rev-vdW-DF2//r2SCAN+rVV10 run on hydroxylated hexagonal La2O3(0001) at a coverage of 10.0 OH per nm², reaction O-AlMeCl* + H2O → O-AlCl(OH)* + CH4 (co-reactant's ligand exchange; following O-H* + AlMe2Cl → O-AlMeCl* + CH4; the grafted Al is bonded to one O and one OH of the surface), 1.20 nm² cell (remark: r2SCAN+rVV10 missed its lab check on barriers; a higher saddle may lie on the way; the barrier may be largely the molecule's release from another site; the saddle covers only a later part of the step) finished: activation barrier from the adsorbed state = 1.16 eV, apparent activation energy (TS relative to the separated reactants) = 0.37 eV
ωB97M-V//r2SCAN+rVV10 run on clean InP(110) slab, etch step *InBr + Br2(g) → *InBr-Br + Br (on 1 P), where Br is shared with In (Br2 splitting its Br-Br bond; once the site has reacted with 1 Br2), 1.47 nm² cell (remark: not checked against measurements; a higher saddle may lie on the way; a lower path may exist; the saddle covers only a later part of the step) finished: barrier height measured from the initial state of the reaction path = 0.60 eV, energy of the transition state relative to the isolated reactants = -1.78 eV
rev-vdW-DF2//r2SCAN+rVV10 run on α-cristobalite SiO2(101) with 4.9 single silanols per nm², reaction O-Mn(C5H5)* + H2O + H2O → O-Mn(OH)* + CpH + H2O (co-reactant's ligand exchange; following O-H* + MnCp2 → O-Mn(C5H5)* + CpH; the grafted Mn is bonded to one O and one OH of the surface), 1.63 nm² cell (remark: r2SCAN+rVV10 missed its lab check on barriers; a higher saddle may lie on the way; a second program differs on some of this step's energies; the reference surface isn't in its lowest form; the reference surface relaxed to a lower form) finished: activation barrier from the adsorbed state = 1.13 eV, apparent activation energy (TS relative to the separated reactants) = -0.43 eV, reverse reaction barrier relative to the adsorbed product state = 0.61 eV, overall kinetic barrier for reaction and desorption (largest cumulative climb between any state and a later one) = 1.63 eV
RPBE//r2SCAN+rVV10 run on hydroxylated (111) surface of bixbyite-type In2O3, bearing 3.4 bridging OH groups per square nanometre, reaction O-H* + WF6 → O-WF5* + HF (first ligand exchange), 1.78 nm² cell (remark: r2SCAN+rVV10 missed its lab check on barriers; other bonds change too) finished: activation barrier from the adsorbed state = 0.23 eV, apparent activation energy (TS relative to the separated reactants) = -0.04 eV, reverse reaction barrier relative to the adsorbed product state = 0.75 eV, overall kinetic barrier for reaction and desorption (largest cumulative climb between any state and a later one) = 0.54 eV